Calculated properties

| compound | symmetry | case | method | result |
|---|---|---|---|---|
| orthorhombic Cs2PdAs2 | Cmcm, No. 63 | - | DFT-PBE | density 4.88 g/cm³; energy above competing phases -116 meV/atom; cohesive energy 2.75 eV/atom |
| trigonal K5ZnAs2Br | P3m1, No. 156 | - | DFT (r2SCAN) | volume 36.0 Å³ per atom |
| rhombohedral CaBi2Te4 | R-3m, No. 166 | - | r2SCAN+rVV10 | energy above competing phases 26 meV/atom |
| tetragonal TiVN2 | I4_1/amd, No. 141 | - | DFT (r2SCAN) | volume 9.3 Å³ per atom |
| monoclinic Sr7S2Br10 | Pm, No. 6 | - | DFT (r2SCAN) | volume 30.7 Å³ per atom |
| triclinic MgS2O7 | P-1, No. 2 | - | DFT (r2SCAN) | volume 13.5 Å³ per atom |
| tetragonal PtS | - | non-spin-polarized | DFT (r2SCAN) | shear modulus 36 GPa; Young's modulus 99 GPa |
| monoclinic Ca2NiIrO6 | P2_1/c, No. 14 | - | DFT (r2SCAN) | volume 11.2 Å³ per atom |
| O3-KCrS2 | - | start: HSE06 | G₀W₀@HSE06 | band gap by G0W0 from HSE06 3.32 eV; least direct gap within one spin by G0W0 from HSE06 3.56 eV; splitting of the conduction edge between the spins by G0W0 from HSE06 0.26 eV; splitting of the valence edge between the spins by G0W0 from HSE06 0.15 eV |
| orthorhombic MnO | Pbca, No. 61 | - | r2SCAN+U | magnetic moment 0.00 μB per atom |
| trigonal BaFe2Si2O8 | P-3, No. 147 | - | r2SCAN+U | magnetic moment 0.00 μB per atom |
| Al3AsO6 | R3 | - | r2SCAN+rVV10 | bulk modulus 79 GPa |